Calculated properties

According to r2SCAN on HSE06 geometries, the Mg-Zn pair (MgGa–ZnGa) in alpha-gallium nitride (charge -1, spin 1/2, about C1 symmetry, nucleus: Zn with 4 N at 1.99 to 2.06 Å, part of the defect, 2.06 Å from the atom with the most spin) (remark: the isotropic part lacks core polarization) has an a_iso(⁶⁷Zn) of -38.8 MHz and a ⁶⁷Zn anisotropic hyperfine constant b (A∥ = a + 2b) of 6.59 MHz.
At the r²SCAN level, an O atom (bonded to 1 Ga and 3 Zn; 3.23 Å from the defect) at an O vacancy (charge +2; the missing O was bonded to 4 Zn; nearest metals Zn at 1.6 Å, Zn at 1.9 Å, Zn at 2.2 Å, Zn at 2.5 Å and Zn at 3.1 Å) in a-GaZnO (Ga:Zn = 1:5) (remark: such values missed their lab check; a learned potential made the glass; includes a lasting rearrangement of the glass) shows a ¹⁷O QCC (C_Q) of -1.73 MHz and an electric-field-gradient (EFG) asymmetry η of 0.66.
According to r²SCAN, Pt on Ru's site in amorphous Ru50Zr50 (mean over sites) (remark: this method missed its lab check; a learned potential made the glass; sites were chosen for an easy hop of the host's atom) has a vacancy-assisted diffusion activation energy measured from the Ru self-diffusion value (difference of migration barriers, less the binding to the vacancy) of -0.05 eV.
According to rev-vdW-DF2, bond cleavage in adsorbed HN(CH3)2 yielding N(CH3)2* + H* on the Mo/Si termination of tetragonal MoSi2(110) (remark: this method missed its lab check) has a reaction barrier measured from the adsorbed reactant of 1.33 eV and a saddle-point energy with respect to the gaseous reactant of -0.04 eV.
According to rev-vdW-DF2, the N adatom on Cu(111) (adsorbate density 5.9 N nm⁻² (3/cell), lowest-energy position of the weakest-bound atom, remaining adsorbates on the surface) (remark: this atom moved to a lower site on the surface, so it may no longer be the most weakly bound; metastable, as a structure with two adatoms bonded lies lower) has a h_N above the clean-surface top atomic plane of 0.98 Å, a distance between N and the closest Cu atom of 1.84 Å, a nearest-neighbor N–N distance between this atom and the rest of the layer of 3.69 Å and a Bader effective charge of N of -0.97 e.
At the r²SCAN level, an O atom (bonded to 1 In, 1 Ga and 1 Zn; 2.75 Å from the defect) at interstitial H (charge +1; as a hydroxyl; nearest metals Zn at 2.3 Å, Zn at 2.4 Å, Ga at 2.8 Å, Zn at 3.1 Å and Ga at 3.2 Å) in amorphous InGaZnO_x (In/Ga/Zn molar ratio 1/1/2) (remark: not checked against measurements; a learned potential made the glass; without the cell's charged background, about 0.2 eV higher per unit of positive charge; with the core hole its sign may differ) shows an initial-state O 1s binding energy relative to the average for oxygen in the defect-free film of 0.24 eV and an initial-state ΔBE(O 1s) vs. the same atom without the defect of -0.01 eV.
At the level of a mean-field microkinetic model on rev-vdW-DF2 (worse than guessing on published processes), thermal ALD of Ni on Ni(111) from Ni(EtCp)2, then NH3, then H2 (doses: 10 Pa for 2 s then 100 Pa for 10 s then 100 Pa for 10 s, with 5 s purges) (remark: this model missed its lab check; the model has no sink for the precursor's carbon, so any that stays limits growth; no sign that the precursor is stable; rests on which adsorbates are assumed to crowd each other; the precursor may go on decomposing, so the real window may end far lower; the film may be impure) shows an ALD window upper limit (scan range 50–400 °C) of 400 °C.
At the r²SCAN level, Li diffusion by exchange with a vacancy in Ni2Al3 [P-3m1] (occupying the Al lattice site, associated with a missing Al atom) (remark: this method missed its lab check; an upper bound) shows an extrinsic diffusion activation energy (fixed vacancy concentration) of 0.82 eV.
According to r2SCAN+rVV10, HfO2 (polar orthorhombic, No. 29) doped with Sc and Mo on 12.5% and 6.25% of the cation sites respectively (unstressed, one Hf26Sc4Mo2O64 special quasi-random structure, single-domain, long axis labelled 1, positive 3 along the polarization relative to the fluorite parent phase) (remark: not checked against measurements) has a C11 of 339 GPa, a C22 of 378 GPa, a C33 of 384 GPa, a C23 of 119 GPa, a C13 of 93 GPa and a C12 of 123 GPa.
At the HSE06+D3(BJ) level, an O vacancy with added S near the interface of amorphous SiO2 on monolayer MoS2 (1.8 Å into the amorphous SiO2 from interface 1) (remark: one site in one model; not checked against measurements) shows a passivation reaction energy (negative if exothermic) exchanging atoms with orthorhombic S8 (Fermi level at mid-gap of monolayer MoS2) of -2.72 eV and a passivation reaction energy (negative if exothermic) from H2S, releasing H2 (Fermi level at mid-gap of monolayer MoS2) of -2.51 eV.
At the rev-vdW-DF2 on r2SCAN+rVV10 geometries level, the reaction Sr-O + HF → Sr-F + H-O of one molecule with one Sr-O bond in amorphous SrTiO3 (at one 2.54 Å bond picked for a low product, with the attacked Sr bonded to 7 O, and the leaving O to 1 Ti and 3 Sr at angles of 100°, 104° and 146° to the bond) (remark: the same calculation in r2SCAN+rVV10 missed its lab check on reaction energies; a learned potential made the glass; other bonds change too; the search is unsure in glasses with a metal; the molecule falls apart with no barrier; the attacked bond doesn't fully break) shows an energy of the product minus that of the free molecule plus the empty glass of -1.89 eV.
According to HSE06 on r2SCAN geometries, a Ga atom (bonded to 4 O; 2.41 Å from the defect) at interstitial H (charge +1; as a hydroxyl; nearest metals Zn at 2.4 Å, Ga at 2.4 Å, Zn at 2.6 Å, In at 2.7 Å and Ga at 3.3 Å) in amorphous InGaZnO_x (In/Ga/Zn molar ratio 1/1/4) (remark: such values missed their lab check; a learned potential made the glass; includes a lasting rearrangement of the glass) has a ⁷¹Ga quadrupole coupling constant (C_Q) of 29.3 MHz.